First-principles data

Compound	Space group	measured	Theory	Formation energy [eV per atom]
Ge₂S₃	C2, monoclinic	-	r²SCAN+D4	-0.31
ZnLiKO₂	C2/m, monoclinic	-	DFT-r2SCAN	-1.72
ZnAg₃Sc₄	P4/mmm, tetragonal	-	DFT-r2SCAN	-0.31
GaYS₃	Cmc2₁, orthorhombic	-	r²SCAN+rVV10	-1.58
Sc₃YO₆	Ia3̄, cubic	-	DFT-HSE06	-3.70
CuGd₂KSe₄	Cmcm, orthorhombic	-	DFT-r2SCAN	-1.74
UHSe	P6̄m2, hexagonal	-	DFT-r2SCAN	-1.25
Na3TeF	Pm-3m	-	DFT-HSE06	-1.75
Sc3AuO	I4/mcm	-	r²SCAN+rVV10	-1.81
anti-Th3P4-type Bi₃La₄	-	-	r²SCAN+rVV10	-1.13
CoErGe₂	Cmcm, orthorhombic	-	DFT-r2SCAN	-0.59
CdZn3S4	P-43m	-	DFT-HSE06	-0.91
monoclinic Dy2O3	C2/m	Dy2O3 (C-type, Ia-3): formation enthalpy -1869 kJ/mol, or -3.874 eV/atom	r²SCAN+rVV10	-3.94
Tb₂BaTe₄	Pnma, orthorhombic	-	DFT-r2SCAN	-1.85
dinickel silicide	Pnma, orthorhombic	formation enthalpy -33.6 kcal/mol, or -0.486 eV/atom (298 K)	DFT-r2SCAN	-0.53
AlZnAsS	Pmn2₁, orthorhombic	-	r²SCANh	-0.84